Computed values

- Si dangling bond (backed by three C) with N in place of the Si near the interface of SiO2 on the polar faces of 4H-SiC (model 2), 0.8 Å into the 4H-SiC from interface 1, the Si face, (0001), of 4H-SiC against SiO2: r2SCAN (remark: one site in one model; one charge is only metastable; the same calculation in HSE06 missed its lab check) Et − Ev (0/-1), 4H-SiC 2.68 eV, Et − Ev (-1/-2), 4H-SiC 3.04 eV
- uncovered (111) face of palladium, C atom (bonded to 2 O and C) of intact adsorbed acetic acid, coverage 0.95 per nm²: r2SCAN ΔSCF on r2SCAN+rVV10 geometries C 1s binding energy (referenced to the Fermi level, calibrated to one measured line) 287.76 eV
- gas-phase dissociative electron attachment e⁻ + PdMe2(PMe3) → PdMe2⁻ + PMe3: r2SCAN-D4//ωB97X-D3(BJ) (remark: not checked against measurements) 0 K thermochemical limit for the reaction 0.87 eV
- ZrCp(NMe2)3 adsorbed on bare rutile SnO2(110), coverage 0.78 per nm², intact: rev-vdW-DF2//r2SCAN+rVV10 (remark: not checked against measurements; partly dissociated, with a bond stretched by over 18%; depends on the slab's thickness) adsorption energy, defined as E(adsorbate/surface) − E(surface) − E(free adsorbate) -2.59 eV
- wurtzite GaN, Ga-site Pt (PtGa), charge -1, spin 1, about C3v symmetry, nucleus: Ga with 4 N at 1.93 to 1.95 Å, 6.38 Å from the atom with the most spin, mean of 6 alike: PBEsol on HSE06 geometries spin density integrated over the atom's Voronoi cell 0.002 electrons
- Ca-doped Sr5Ti4O13 (Ruddlesden-Popper phase, 4 Sr replaced per 2 formula units), lowest arrangement found, stress-free, space group C2221, the ideal Ruddlesden-Popper cell's axes a ≤ b: r2SCAN+rVV10 (remark: not checked against measurements) cell length a 3.889 Å, unit cell parameter b 3.889 Å, unit-cell dimension c 34.845 Å, unit-cell volume per formula unit (V/Z) 263.54 Å³, average bond angle at the anions bridging octahedra 171.6 deg, maximum deviation of the cell angles from 90° 0.2 deg
- α-cristobalite SiO2(101) with 4.9 ≡Si–OH per nm² and 0.6 added HF per nm², recoil ejection of F from the surface, kick along the outward normal to the F atom, which has 1 F-Si bond to the surface and lies 1.62 Å below the highest atom, 1.63 nm² cell at 0 K, one trajectory after a recoil of 8.628 eV: r2SCAN molecular dynamics peak pull-back force F_max(F) 4.50 eV/Å, outward z-displacement of F at max. force 0.45 Å, ejection angle from the surface normal as the F clears the surface 10 deg, kinetic energy of F parallel to the surface at the moment of escape 0.03 eV, slab kinetic energy as the F atom clears the surface 0.52 eV, maximum slab-atom displacement d_max as the F clears the surface 1.41 Å
- reaction Ni(EtCp)2* → Ni(EtCp)* + (EtCp)* on Al/Ni-terminated NiAl(110) precovered with 11.0 H per nm², 1.64 nm² cell: harmonic transition-state theory on optB88-vdW//rev-vdW-DF2 (remark: the same calculation in rev-vdW-DF2 missed its lab check on clean surfaces' barriers; may be too fast, as any rise to the separated fragments isn't counted) 200 °C forward rate constant, log10(k/s⁻¹) 6.0, 300 °C forward rate constant, log10(k/s⁻¹) 6.9, 400 °C forward rate constant, log10(k/s⁻¹) 7.6
- V_O near the m-HfO2(001)/a-SiO2 interface, 0.8 Å into the monoclinic HfO2 from interface 2, total charge 0, reaction: among the atoms of the O vacancy + H2, a step that forms Hf-H: r2SCAN+rVV10 (remark: one path at one site in one model; a more direct path may be much lower; a doubtful saddle; no saddle lies above both ends; not checked against measurements) ΔETS vs. neutral site + H2(g) -0.54 eV
- dissociation of adsorbed AlHCl2 into AlHCl* and Cl* on Al-terminated ZrAl3(110) (D0₂₃ structure): RPBE//rev-vdW-DF2 activation energy (Ea) relative to the adsorbed reactant state 0.25 eV, Ea,app (from the gas-phase reactant) -1.24 eV
- dissociation of adsorbed CoCl2 into adsorbed CoCl and Cl on Co/Si-terminated CoSi(100) at a preadsorbed Si coverage of 13.7 nm⁻², 1.17 nm² cell: r2SCAN+rVV10//rev-vdW-DF2 (remark: this method puts whole depositions too far uphill; it may split as it lands; the surface itself rearranges; the layer rearranges into a higher form than its reference, and a lower one may exist; the slab's lower magnetic state isn't used) ΔrE for separately adsorbed species -0.76 eV
- N on O's site near the interface of SiO2 on the polar faces of Al0.25Ga0.75N, 5.5 Å into the amorphous SiO2 from interface 2, the N face, (000-1), of Al0.25Ga0.75N against SiO2, at a site bonded to 2 Si, Fermi level at the VBM of Al0.25Ga0.75N, against N2 molecules and O2 molecules: r2SCAN (remark: one site in one model; not checked against measurements) E^f (q = +1) 3.70 eV, E^f (q = 0) 5.36 eV
- In-Ga-Zn oxide (amorphous, 3:2:1 metal atomic ratio), In atom (bonded to 6 O; 3.63 Å from the defect) at interstitial H (charge -1; as H on metal; nearest metals In at 1.8 Å, Zn at 2.1 Å, Ga at 2.7 Å, Zn at 3.1 Å and Ga at 3.5 Å): r2SCAN (remark: not checked against measurements; a learned potential made the glass; usually not the lowest form at this charge; without the cell's charged background, about 0.2 eV higher per unit of positive charge; with the core hole its sign may differ) In 1s BE shift (initial state only) vs. mean In BE of the defect-free film -0.17 eV, initial-state In 1s core-level binding energy shift relative to the same atom in the defect-free structure -0.06 eV
- a-InGaZnO4, reaction Zn-O + CH3OH → Zn-OCH3 + H-O of one molecule with one Zn-O bond, at one 1.97 Å bond picked for a low transition state, with the attacked Zn bonded to 4 O, and the leaving O to 2 Zn and 2 In at angles of 84°, 113° and 166° to the bond, in the product: r2SCAN+rVV10 (remark: a learned potential made the glass; other bonds change too) Zn–O distance (attacked atom to leaving atom) 2.53 Å, distance of the molecule's oxygen atom from the attacked zinc atom 2.04 Å, interatomic distance between the reacting molecule's O and the migrating H 1.72 Å, distance between the leaving-group oxygen and the transferring hydrogen 0.99 Å
- clean Ge(100)-p(2×2) with buckled dimers, band of the Ge-Si stretch of Si bonded to three C and Ge (mixed with the motion of the slab's own bonds; one mode per cell) at the reacting site after the step SiMe3(NMe2) → SiMe3* + NMe2*, 1.3 nm² cell: PBEsol (remark: not checked against measurements; the product may have lower forms) IR band intensity per simulation cell (electric field along the surface normal) 1.6 km/mol
- TaBr5 on CH3CH(CH2)CH3-covered, Al-terminated Al3Ta(110) (CH3CH(CH2)CH3 coverage 3.6 nm⁻²), 1.4 nm² cell: rev-vdW-DF2 max. Ta-Br bond length (adsorbate) 2.50 Å
- AlN(10-10), with one F on each top Al and one H on each top N, Mo atom (bonded to 2 O and 2 Cl, and to 2 F of the surface) of intact adsorbed MoO2Cl2, coverage 1.08 per nm²: r2SCAN on r2SCAN+rVV10 geometries initial-state Bader charge of Mo (no core hole) 2.51 e, Mo Bader charge (core-hole state, incl. hole charge) 2.26 e, Bader electrons gained by the adsorbate upon core-hole creation (overestimates the charge transfer) 0.13
- (Y, Mo) co-doped monoclinic HfO2 (P21/c) with 12.5% Y and 6.25% Mo on the cation sites, stress-free, one quasi-random Hf26Y4Mo2O64 cell: HSE06 (remark: not checked against measurements) calculated bandgap energy (counting any defect levels) 3.1 eV
- stepped Ir(100) surface with a single Sb adatom at a close-packed step: transition-state theory on PBEsol with r2SCAN+rVV10's prefactor (remark: the same calculation in r2SCAN+rVV10 missed its lab check on barriers) k_hop,down per path (T = 25 °C) 5.6e-11 s⁻¹, k_hop,down per path (T = 100 °C) 2e-06 s⁻¹, k_hop,down per path (T = 250 °C) 0.31 s⁻¹, k_hop,down per path (T = 400 °C) 230 s⁻¹
- the reaction CH3CCHC* → CH2CCHC* + H* on Rh(100): optB88-vdW//rev-vdW-DF2 (remark: not checked against measurements) ΔrE for separately adsorbed species -0.06 eV
- (21-31) twin boundary in hcp ruthenium containing manganese impurities, substituting for Ru, 3.21 solute atoms per nm²: r2SCAN + Landauer transport (remark: this method missed its lab check on pure metals' clean boundaries; the functionals differ widely on the added resistance; what a magnetic solute adds depends strongly on the functional; may not be converged) change in specific resistance relative to the clean grain boundary 0.095 fΩ m², RA 0.863 fΩ m², mean reflection coefficient for electrons 56.7 %, G/A (Landauer) 0.6567 ×10¹⁵ S/m²
- InAl3As4 [P-43m], interstitial Pt, an ordered alloy: r2SCAN with HSE06 band edges (remark: a lower state may be missing; a charge may not be stable) maximum stable charge state, q_max 2 e, lowest value of q among the stable charge states -1 e
- the gas-phase ligand exchange Hf(N(CH3)2)4 + SiH2Cl2 → Hf(N(CH3)2)3Cl + SiH2ClN(CH3)2: ωB97X-D3(BJ) d(Hf-N) for the reacting bond of reactant 1 2.05 Å, Mayer bond order (MBO) of the reactive Hf–N bond in the first reactant 1.04, Hf partial charge in the first reactant (Hirshfeld scheme) 0.70 e, reacting Si-Cl bond distance in reactant 2 2.04 Å, Mayer bond order (MBO) of the reactive Si–Cl bond in the second reactant 1.18, Hirshfeld partial charge on the Si atom of the second reactant 0.35 e
- one Re atom on a free-standing 1H-WS2 sheet with an O impurity on one S site of the upper surface: HSE06+rVV10 on r2SCAN+rVV10 geometries (remark: not checked against measurements; a trap on the path costs more to leave; from below, a trap on the path costs more to leave; assumes that the spin changes freely) ΔE‡ for downward passage through the sheet, relative to the landing site on the upper face 2.05 eV, activation energy for passing through the sheet from below, starting from the landing site 1.82 eV
- clean Au(111) single-crystal surface, ordered monolayer of the thiol C11H24OS (R-SH → RS* + ½ H2, R = 11-hydroxyundecyl), 4.58 molecules per nm², 1 per cell: optB88-vdW on rev-vdW-DF2 geometries (remark: this kind of calculation missed its lab check; without the metal adatoms that real thiolates bind; such changes were mostly too negative; noisy by about 0.05 eV; without the herringbone reconstruction) work function change upon coating -1.90 eV
- NiF2(110), reaction Ni* + 2 F* + 2 C2H6(g) → Ni vacancy + Ni(C2H5)2(g) + 2 HF(g) at a top Ni atom (originally bonded to 5 F), 1.20 nm² cell: ωB97M-V//r2SCAN+rVV10 (remark: r2SCAN+rVV10 missed its lab check on which materials etch) overall energy of reaction per atom etched 7.93 eV
- amorphous In-Zn oxide (In:Zn = 1:3), Zn atom (bonded to 4 O at 1.97 to 2.03 Å), defect-free, quenched sample 6: HSE06 on r2SCAN geometries (remark: such values missed their lab check; a learned potential made the glass) ⁶⁷Zn quadrupole coupling constant (C_Q) 15.5 MHz
- ZB GaAs, As-site Se paired with a vacancy on the Ga sublattice (SeAs–VGa), in its lowest form at each charge: HSE06 ΔV_rel (q = -1, EF = EV) -11.2 Å³, Ω_rel for q = -1 with EF at the conduction-band minimum -30.0 Å³, biaxial strain coefficient of the defect formation energy ((001) plane, tensile positive), lowest value over all orientations, charge state -1, Fermi energy at the valence-band edge 40 meV/%, maximum dE_f/dε over defect orientations for biaxial tensile strain in the (001) plane, q = -1, EF at the VBM 67 meV/%, dE_f/dε for uniaxial stress ∥ [110] (ε > 0 in tension, q = -1, EF = E_VBM, min. over orientations) 10 meV/%, formation energy change per unit tensile strain under [110] uniaxial stress, highest value over orientations, q = -1, EF at the valence band maximum 56 meV/%
- NiSi2-on-NiSi2(111) thermal ALD (Si-terminated starting surface, Ni(CH2CHCH2)2 pulse, then SiHCl3 pulse, then H2 pulse), doses: 10 Pa for 2 s then 100 Pa for 10 s then 100 Pa for 10 s, with 5 s purges: a mean-field microkinetic model on optB88-vdW//rev-vdW-DF2 (worse than guessing on published processes) (remark: this model missed its lab check; growth from the precursor alone may be false; the model has no sink for the precursor's carbon, so any that stays limits growth; saturation is unsure, as dense layers rebuild the surface; no growth of NiSi2, with solid C favoured; that may be false, as this functional puts deposition too far uphill) net Ni growth per cycle at 200 °C 0.067 atoms/nm², net Si growth per cycle at 200 °C 0.00 atoms/nm²
- 6-atom Co cluster on clean h-La2O3(0001), unreacted with the surface: PBEsol (remark: the same calculation in r2SCAN+rVV10 missed its lab check) energy of the non-flat (heaped or upright) geometry referenced to the flat-lying geometry -0.83 eV
- a-ZrSiO4, reaction Si-O + NH3 → Si-NH2 + H-O of one molecule with one Si-O bond, lowest found in a search over such bonds: r2SCAN on r2SCAN+rVV10 geometries (remark: the same calculation in r2SCAN+rVV10 missed its lab check on reaction energies; a learned potential made the glass; the search is unsure in glasses with a metal) reaction energy relative to the gas-phase molecule and the pristine glass (negative = exothermic) -0.76 eV
- In-Ga-Zn oxide (amorphous, 3:1:1 metal atomic ratio), O atom (bonded to 2 In and 2 Zn at 1.94 to 2.29 Å), defect-free, quenched sample 6: r2SCAN (remark: such values missed their lab check; a learned potential made the glass) ¹⁷O quadrupole coupling C_Q (eQV_zz/h) -1.72 MHz, EFG asymmetry parameter η 0.84